## AlZnPSe in R3m, rhombohedral, germanium atom occupying a phosphorus lattice site
the study of a defect (r2SCAN, against HSE06's band edges, with one trapped carrier's self-interaction removed) results
mid-gap defect formation energy in the most favourable chemical-potential limit: 0.78 eV

## HfSr<sub>2</sub>O<sub>4</sub> in P4<sub>2</sub>/ncm, tetragonal, cesium atom occupying a strontium lattice site
the study of a defect (r2SCAN, against HSE06's band edges, with one trapped carrier's self-interaction removed) results
mid-gap defect formation energy in the most favourable chemical-potential limit: 0.30 eV
defect formation energy at mid-gap on the lowest-energy site under the most favorable growth conditions: 0.30 eV